Within DFT (r2SCAN), VRb2Cl3F in Immm (uniaxially strained by +1.6% along [001]) (remark: not the ground state) is found to have a net magnetic moment μ of 0.43 μB/atom.
Within optB88-vdW+U, AgEu4As in Cmmm is found to have a net magnetic moment μ of 4.93 μB/atom.
Within MS0, NiMn2Co in P4/mmm (same cell size and shape as CoPt2Ni) is found to have a net magnetic moment μ of 2.59 μB/atom.
V3Zr3C5N in P4/mmm was studied in DFT (r2SCAN), where its net magnetic moment μ equals 0.19 μB/atom.
Ti2Al5Ag in Amm2 was studied in LAK, where its net magnetic moment μ equals 0.10 μB/atom.
Within AM05, AuNi2Pt3 in P4/mmm (at a pressure of 2.5 GPa) is found to have a net magnetic moment μ of 0.36 μB/atom.
Within vdW-DF-cx+U, Nb2CuO6 in P-1 (remark: not the ground state) is found to have a net magnetic moment μ of 0.11 μB/atom.
Within rVV10, Pt3Cr in Pm-3m (same cell size and shape as CrAu3) is found to have a net magnetic moment μ of 0.72 μB/atom. As measured, unstrained Pt3Cr (Cu3Au type, Pm-3m) has a saturation moment per atom of 0.545 μB (0 K, ordered state).